Computed values

compound  case  functional  remark  ε∞ (E ⊥ c)  ε∞ (E ∥ c)
wurtzite-structure Al0.75Sc0.25N with 6.25% cation-site occupancy by silicon and 2.08% charge-compensating metal-site vacancies  (0001) film, -3% epitaxial strain, one Al32Sc12Si3N48 SQS supercell  DFT (PBEsol)  the same calculation in r2SCAN+rVV10 missed its lab check  5.20  5.48